DFT results

With r2SCAN, we obtain for NiFeP in P4/nmm, #129 a formation energy per atom of -0.4 eV/atom.